DFT results

Formula; Symmetry; System; Functional; Elastic strain energy [meV per atom]; Mean in-plane stress (negative in compression) [GPa]
rhombohedral magnesium germanium nitride (MgGeN2); R-3m; biaxially strained by +3% in the (10-10) plane; N12; 21.08; 11.76